Simulation summary

compound	case	theory	remark	oxygen-17 quadrupolar coupling C_Q [MHz]
reduced-density amorphous InGaZnO4 (ρ = 4.75 g cm⁻³)	O atom (bonded to 2 In and 1 Zn; 2.61 Å from the defect) at interstitial H (charge -1; as a hydroxyl; nearest metals Zn at 2.4 Å, In at 2.5 Å, Zn at 2.5 Å, Zn at 2.9 Å and Ga at 3.1 Å)	LAK on r²SCAN geometries	such values missed their lab check; a learned potential made the glass; metals trap two of the electrons, and in HSE06 such forms are almost never as stable as charge +1	5.92